DFT results

formula	case	method	remark	²⁷Al Fermi contact coupling A_iso [MHz]	²⁷Al anisotropic hyperfine constant b (A∥ = a + 2b) [MHz]
theta-alumina	magnesium-magnesium pair (Mg_Al–Mg_Al), charge 0, spin 1, on the Al site with 6 O at a mean 1.93 Å and the Al site with 6 O at a mean 1.93 Å, about Ci symmetry, nucleus: Al with 6 O at 1.87 to 1.96 Å, 1.96 Å from the atom with the most spin, mean of 2 alike	r²SCAN on HSE06 geometries	the isotropic part lacks core polarization	-6.82	0.33